Computed values

hydroxylated hexagonal La₂O₃(0001) at a coverage of 10.0 OH per nm², reaction O-H* + La(iPrCp)3 → O-La(iPrCp)2* + iPrCpH (first ligand exchange), 1.20 nm² cell by transition-state theory on HSE06-D3(BJ)//r2SCAN+rVV10 (remark: r2SCAN+rVV10 missed its lab check on barriers; a higher saddle may lie on the way; crowded by its periodic images; the products lie above the transition state) => log10 of the rate constant of crossing the barrier in s⁻¹ (from the adsorbed state, 100 °C) 3.1, log10 of the rate constant of crossing the barrier in s⁻¹ (from the adsorbed state, 200 °C) 5.1, log10 of the rate constant of crossing the barrier in s⁻¹ (from the adsorbed state, 300 °C) 6.4, log10 of the rate constant of crossing the barrier in s⁻¹ (from the adsorbed state, 400 °C) 7.4